Simulation summary

[GGA-PBEsol] IrTe2 (space group C2/m), (001) surface, 8.8 Å film: average nearest-neighbor distance = 2.575 Å, distance between the top and bottom atomic planes of the slab = 7.674 Å, minimum interatomic distance = 2.509 Å
[GGA-PBE] Zn5CdS6 (space group P31m): crystallographic density D_x = 4.146 g/cm3, average nearest-neighbor distance = 2.371 Å, cell parameter a = 6.761 Å, unit-cell parameter c = 6.391 Å, average bond length from Cd to its 4 closest atoms = 2.547 Å, average bond length from Zn to its 4 closest atoms = 2.364 Å